## Ni(cyclo[CCHCHCHCH])(CH2CHCH2) adsorbed on Ni-terminated δ-Ni2Si(100) (axes b < a < c)
optB88-vdW//rev-vdW-DF2 results
remark: the same calculation in rev-vdW-DF2 missed its lab check
reaction energy of formation from solid nickel, gaseous CH4 and gaseous H2: 7.13 eV

## fluorine interstitial defect in a-In-Ga-O, In/Ga = 1/5, site of a twofold-coordinated fluoride anion at charge -1, F–Ga and F–In distances of 1.95 and 2.30 Å respectively, Fermi energy at the conduction band edge, with respect to ½F2
DFT-HSE06 results
remark: a learned potential made the glass; not checked against measurements; one site in one model
charged-state formation energy (q = -1): -3.39 eV

## CH3CH2CHC adsorbed on Al-terminated RuAl(100)
optB88-vdW//rev-vdW-DF2 results
remark: the same calculation in rev-vdW-DF2 missed its lab check
formation energy w.r.t. CH4(g) + H2(g): 4.03 eV

## Nb(CH3)Cl adsorbed on Si-terminated NbSi2(10-12)
optB88-vdW//rev-vdW-DF2 results
remark: the same calculation in rev-vdW-DF2 missed its lab check
formation energy ΔEf with respect to solid niobium and gaseous CH4, HCl and H2: -1.45 eV